At the RPBE//rev-vdW-DF2 level, the reaction SiH2Cl2* → SiHCl2* + H* on Si-terminated PtSi(011) (axes b < a < c) precovered with 3.8 CH2CHCH2 per nm² (lateral cell area: 1.58 nm²) shows a reverse activation energy relative to the separately adsorbed products of 1.85 eV and an energy of the activated complex relative to the reactant in the gas phase of 1.55 eV.
According to CCSD(T)//ωB97X-D3(BJ), the gas-phase ion-pair formation e⁻ + Si(CH2tBu)Cl3 → SiCl3⁻ + CH2tBu⁺ (rearranged) + e⁻ (remark: not checked against measurements) has a thermodynamic threshold energy at 0 K of 7.59 eV.
According to hybrid DFT (HSE06), the titanium–zirconium complex (Ti_Hf–Zr_Hf) in o-hafnium(IV) oxide (Pca21) (charge -1, spin 1/2, about C1 symmetry, nucleus: Zr with 7 O at 2.04 to 2.30 Å, part of the defect, 3.73 Å from the atom with the most spin) (remark: not checked against measurements; the electron may be partly the host's own) has a quadrupolar coupling constant of ⁹¹Zr of -22.3 MHz and an asymmetry parameter η of 0.88.
According to r²SCAN on r²SCAN+rVV10 geometries, a Cl atom (bonded to C of the surface) of reacted BCl3 (split into BCl2 (on O) and CH3Cl (with CH3 from the slab, with no bond to the surface)) on (101) facet of SiO2 in the α-cristobalite phase capped with 4.9 OCH3 per nm² (coverage = 0.61/nm2) (remark: other products may be lower) has a Bader atomic charge q(Cl) in the electronic ground state of -0.30 e, a final-state Bader charge of Cl, including the core-hole charge of 0.26 e and a gain in QTAIM electron population of the adsorbate due to the core hole (exaggerates the charge transfer) of 0.43.
According to DFT (r2SCAN), the aluminum–fluorine complex (Al_Ga–F_i) in indium gallium zinc oxide (P2/m) (ordered-cation model, N↑ − N↓ equivalent to 2 μB at q = +1 and 1 μB at q = 0) (remark: the same atoms are lower as another defect; one charge would lose its carrier to a band; from an extrapolated curve; such values missed their lab check) has an E(q = +1, Req of q = 0) − E(q = +1, Req of q = +1) of 0.31 eV and a Huang–Rhys factor in charge state +1, starting from the geometry of charge state 0 of 6.3.
At the hybrid DFT (HSE06) level, the aluminum–tungsten complex (Al_Zr–W_Hf) in hafnium zirconate (Pc) (polar orthorhombic phase, Hf and Zr in alternate (001) planes, charge -3, spin 1, about C1 symmetry, nucleus: O with 1 Hf at 2.03 Å, 1 Zr at 2.08 Å and 1 W at 2.10 Å, 2.1 Å from the atom with the most spin) shows a ¹⁷O principal hyperfine coupling constant (smallest in magnitude) of 0.36 MHz, a ¹⁷O A-tensor eigenvalue of intermediate magnitude of 1.27 MHz, a ¹⁷O HFC principal value Aii (greatest in magnitude) of 8.01 MHz and a core-polarization contribution to the ¹⁷O isotropic hyperfine coupling constant of 1.45 MHz.
According to binary-encounter-Bethe (BEB) theory on Hartree-Fock orbitals with an ωB97M-V threshold, gaseous GaFI2 (name: fluorodiiodogallium) (remark: this method missed its lab check) has a peak electron-impact total ionization cross section (TICS) of 12.9 Å².
At the RPBE//rev-vdW-DF2 level, HCOOH* → HCOO* + H* on Ir(111) precovered with 1.9 hfac nm⁻² (1.61 nm² cell, hfac: hexafluoroacetylacetonate) shows a reverse activation energy relative to the separately adsorbed products of 0.80 eV.
At the DFT (r2SCAN) level, an In atom (bonded to 5 O; 3.80 Å from the defect) at an O vacancy holding one H (charge +1; as H on metal; the missing O was bonded to 4 In; nearest metals In at 2.2 Å, In at 2.3 Å, In at 2.3 Å, In at 2.4 Å and In at 3.6 Å) in amorphous In-Ga oxide (In:Ga = 3:1) (remark: not checked against measurements; a learned potential made the glass; without the cell's charged background, about 0.2 eV higher per unit of positive charge; with the core hole its sign may differ) shows an In 1s binding energy shift in the initial-state approximation, relative to the In mean in the pristine film of 0.11 eV and a change in the atom's initial-state In 1s binding energy on introducing the defect of -0.15 eV.
According to PBEsol on HSE06 geometries, Y on Al's site next to Y on Al's site in alpha-Al2O3 (R-3c) (charge +1, spin 1/2, about C1 symmetry, nucleus: O with 2 Al at 1.87 to 1.95 Å and 2 Y at 2.13 to 2.24 Å, 2.23 Å from the atom with the most spin) has a ¹⁷O isotropic hyperfine coupling constant of -39.0 MHz, a ¹⁷O anisotropic HFCC A_aniso (A∥ = A_iso + 2A_aniso) of -42.0 MHz, a ¹⁷O quadrupolar coupling constant CQ of -3.62 MHz and an atomic spin population (Voronoi partitioning) of 0.262 electrons.
At the binary-encounter-Bethe (BEB) theory on G0W0 levels//ωB97X-D3(BJ) level, gaseous AlH2(hmds) (name: (bis(trimethylsilyl)amido)dihydridoaluminium) (remark: not checked against measurements) shows an electron energy at the ionization cross section maximum of 68 eV.
According to hybrid DFT (HSE06), a Si vacancy with added H near the interface of SiO2 on Si0.75Ge0.25(001) strained to Si (Si0.75Ge0.25 side of interface 1, d = 3.5 Å) (remark: one site in one model; the defect moves or rebonds away from this site) has a total spin magnetization in charge state -1 of 0.00 Bohr magnetons, a closest-neighbor bond length of the H atom, to Si, charge state -1 of 1.508 angstrom and a q_IAO(H), charge state -1 of -0.13 e.
At the DFT (r2SCAN) level, near-interface V_O, monoclinic HfO2(001) on amorphous SiO2 (within monoclinic HfO2, 1.5 Å away from interface no. 1) (remark: one site in one model; a metastable level in HSE06; the defect moves or rebonds away from this site; the same calculation in HSE06 missed its lab check) shows a thermodynamic transition level ε(+2/+1) referenced to the valence band maximum of monoclinic HfO2 of 3.44 eV and a thermodynamic transition level ε(-1/-2) referenced to the valence band maximum of monoclinic HfO2 of 4.49 eV.
According to hybrid DFT (HSE06), a dangling bond on Si back-bonded to one Ge, one O and one Si near the interface between SiO2 and Si0.5Ge0.5(001) strained to the Si lattice (0.7 Å into the Si0.5Ge0.5 from interface 2, total charge -1, reaction: Si-H + H in a bond of the channel → bare Si + H2) (remark: one path at one site in one model; the bonds that change differ from those named; this method missed its lab check) has an energy of the initial state relative to the neutral dangling bond alone, H2 in the gas and an electron at the conduction edge of Si0.5Ge0.5 of -0.35 eV and an energy of the transition state relative to the neutral dangling bond alone, H2 in the gas and an electron at the conduction edge of Si0.5Ge0.5 of 0.86 eV.
At the transition-state theory on r²SCAN+rVV10 level, the reaction Al-O + HBr → Al-Br + H-O of one molecule with one Al-O bond in a-Al3O3N (one site selected as typical, initial bond length 1.76 Å, attacked Al linked to 2 O and 2 N, leaving-group O to 3 Al at 93° and 137° to the bond being broken) (remark: not checked against measurements; a learned potential made the glass; other bonds change too; the attacked bond doesn't fully break; no tunnelling or back reaction) shows a log10 of the pre-exponential factor in s⁻¹ at 25 °C, including the zero-point contribution of 13.9, a log10 of the pre-exponential factor in s⁻¹ at 400 °C, including the zero-point contribution of 13.5 and a log10 of the pre-exponential factor in s⁻¹ at 900 °C, including the zero-point contribution of 13.4.
At the r²SCAN+rVV10 level, one Cl atom on free-standing monolayer h-BN with a tetravacancy centred on a missing N (the N and its three neighbours) whose 6 edge atoms are O (position: landing site) (remark: within the noise) shows a wavenumber of the guest's 2nd highest vibration in the harmonic approximation (sheet immobilised) of 48 cm-1 and a harmonic wavenumber of the guest with the sheet held still, 3rd highest mode, negative if imaginary of -53 cm-1.